DFT results

Q: What does r²SCAN-D4/SMD//B3LYP-D4 with no outer waters give for the aqueous conversion of [Ge(HPO4)(OH)4]²⁻ (trigonal bipyramidal, singlet, ligand bound by 1 phosphoryl O, protonated at phosphoryl O) to [Ge(PO4)(OH)3]²⁻ (trigonal bipyramidal, singlet, ligand bound by 2 phosphoryl O) (balanced by liquid water; ligand, in any protonation state: phosphate) (remark: not checked against measurements)?
A: The standard Gibbs energy change at 25 °C is 10.9 kJ/mol.

Q: What does HISS give for low-density a-InGaZnO₄ (5.53 g/cm³) with interstitial Cl (site with chloride when q = -1, Cl–In bond lengths 2.55 and 2.71 Å, n-type limit with E_F at the CBM, vs. 1/2 Cl₂) (remark: a learned potential made the glass; not checked against measurements; one site in one model)?
A: The formation energy (charge -1) is -1.67 eV.

Q: What does RPBE//r²SCAN+rVV10 give for the reaction Ni* + 2 PF3(g) → Ni(PF3)2(g) at the added Ni atom (originally bonded to 3 Ni) on Ni(111) with an adatom (1.30 nm² cell) (remark: not checked against measurements)?
A: The overall reaction energy per atom removed is -0.14 eV.

Q: What does rev-vdW-DF2 give for the elementary step H₂O(ads) + I(ads) → HI(ads) + OH(ads) on the Al-terminated (110) surface of Al₃Ti?
A: The O-H distance in the transition state (breaking bond) is 1.47 Å, the H-I distance in the transition state (forming bond) is 1.78 Å, the magnitude of the transition state's imaginary frequency (rigid slab) is 290 cm-1, the net Bader charge on the adsorbate in the transition state is -0.92 e and the zero-point correction to the forward barrier is -0.15 eV.

Task: estimate the RPBE-D3//r²SCAN+rVV10 result for SiH2(NHtBu)2 adsorbed on fluorinated β-Ga2O3(010), with 2.9 terminal F and 8.7 bridging F per nm² (coverage 0.49 per nm², reacted: split into SiC8H21N2F (with F from the surface, on Ga) and H (on Ga), 1 Si-H bond opened) (remark: not checked against measurements; the surface is metastable, as it has a lower form; other products may be lower).
Answer: reactive adsorption energy from the gas (negative if exothermic) -2.65 eV

Q: What does ωB97X-D3(BJ) give for gaseous Hf(Si(OSiH3)3)CpCl2?
A: The dipole moment is 3.60 D.

Q: What does DFT-LDA give for single-layer In₂Se₃ (α-In₂Se₃ prototype) (fixed-cell homogeneous polarization reversal path at a biaxial strain of -4%) (remark: not checked against measurements)?
A: The switching barrier is 11.63 meV per 5-atom cell.

Task: estimate the r²SCAN+rVV10 result for epitaxial Ru strained to the in-plane lattice of Au(100) (3-layer film).
Answer: work function 4.62 eV, shortest distance from the first layer to substrate Au 2.83 Å, Bader charge per atom of the first layer 0.16 e, magnitude of the top layer's Hirshfeld spin moment per atom 1.50 μB and top layer's d-band centre relative to the Fermi level -1.25 eV

Q: What does DFT (PBEsol) give for substitutional Ti on the In site in zincblende indium phosphide (space group F4̄3m) (net charge +1 e)?
A: The distance from Ti to P (the 4 nearest P) is 2.40 Å and the stretching force constant between Ti and P (the 4 nearest P) is 6.7 eV/Å².

Task: estimate the optB88-vdW//rev-vdW-DF2 result for the reaction Ti(CH3)* + H* → Ti* + CH4* on Si-terminated TiSi(210) (axes b < c < a) (remark: the same calculation in rev-vdW-DF2 missed its lab check; the saddle is only one stage's, and another may be higher; DFT didn't follow the whole path).
Answer: activation barrier from the separately adsorbed reactants 0.52 eV

Task: estimate the LAK with a full core hole on r²SCAN geometries result for an O atom (neighbours Zn at 1.93 Å (which has 4 O), Zn at 1.99 Å (4 O), In at 2.10 Å (6 O), In at 2.24 Å (6 O)) in amorphous In-Zn oxide (In:Zn = 1:1) (defect-free, quenched sample 4, 1 eV broadening, energy scale calibrated to ZnO's measured peak) (remark: such values missed their lab check; a learned potential made the glass).
Answer: onset of the O K-edge absorption (where the cross-section reaches 0.25 Mb) 531.81 eV, centroid of the O K-edge absorption (over 528 to 548 eV) 538.65 eV, peak energy of the O K-edge absorption (1st of 2 peaks) 534.4 eV and peak energy of the O K-edge absorption (2nd of 2 peaks) 539.1 eV

Q: What does HSE06 hybrid DFT give for substitutional Cl on the O site in amorphous In-Ga-O (In:Ga = 1:1) (oxygen position formerly bound to one gallium (1.83 Å) and two indium atoms (2.11, 2.16 Å)) (remark: a learned potential made the glass; not checked against measurements; one site in one model)?
A: The reaction energy of filling the O vacancy (negative if favourable) (from ½Cl2, charge 0 when empty and +1 when filled, Fermi level at the conduction band minimum) is -1.94 eV and the reaction energy of filling the O vacancy (negative if favourable) (from ½Cl2, charge +2 when empty and +1 when filled, Fermi level at the conduction band minimum) is -2.74 eV.

Task: estimate the transition-state theory on rev-vdW-DF2//r²SCAN+rVV10 result for 3-hexyne adsorbed on methylated amorphous SiO2 (a model of SiOCH), with 2.8 Si-CH3 and 1.4 OH per nm² (1.45 nm² cell) (remark: not checked against measurements; one patch of a glass that a learned potential made; the slab may have a lower form).
Answer: Arrhenius activation energy of molecular desorption (250 °C) 0.61 eV, log10 of the rate constant of molecular desorption in s⁻¹ (150 °C) 9.3, log10 of the rate constant of molecular desorption in s⁻¹ (250 °C) 10.7, log10 of the rate constant of molecular desorption in s⁻¹ (350 °C) 11.6 and log10 of the rate constant of molecular desorption in s⁻¹ (450 °C) 12.3

Q: What does ωB97M-V//ωB97X-D3(BJ) give for the ionizing collision of an electron with a free SiH₂Br₂ molecule producing SiH₂Br + Br⁺ + 2e (remark: not checked against measurements)?
A: The thermochemical threshold energy at 0 K is 15.62 eV.

Task: estimate the HSE06 on r²SCAN geometries result for an In atom (neighbours O at 2.03, 2.12, 2.25, 2.26 and 2.59 Å; H at 1.96 Å; nearest metal Ga at 2.95 Å; 1.96 Å from the defect) at an O vacancy holding two H (charge +2; as one H on metal and a hydroxyl; the missing O was bonded to 2 In and 1 Zn; nearest metals In at 2.0 Å, In at 2.1 Å, Zn at 2.3 Å, In at 3.2 Å and Zn at 3.3 Å) in a-In–Ga–Zn–O with cation ratio In:Ga:Zn = 5:1:3 (remark: such values missed their lab check, which had only other elements; a learned potential made the glass).
Answer: quadrupole coupling C_Q of ¹¹⁵In -304 MHz and field-gradient asymmetry η 0.52

Q: What does CCSD(T)//ωB97X-D3(BJ) give for H atom loss from gaseous SiH₃(NSi₂H₆) to form SiH₂(NSi₂H₆) (remark: not checked against measurements)?
A: The bond dissociation energy at 0 K is 3.88 eV.